Computed values

Ga (gallium) (space group Cmce), +1% uniaxial strain along [010] by DFT (PBEsol) -> density of states within about 0.2 eV of the Fermi energy 0.212 states/eV per atom, ⟨v_F⟩ 8.051 10⁵ m/s, energy relative to the unstrained structure 0.651 meV per atom, longitudinal stress in uniaxial tension (+) or compression (−) 1.127 GPa